First-principles data

GeAsSe, nanosheet; HSE03; VBM depth below vacuum: 6.11 eV
NaCl-type cesium iodide, (001) facet, 3.8 Å film; HSE06@PBE; VBM depth below vacuum: 6.00 eV; vs measured: CsI (Pm-3m): ionisation energy 6.45 eV (photoelectric threshold)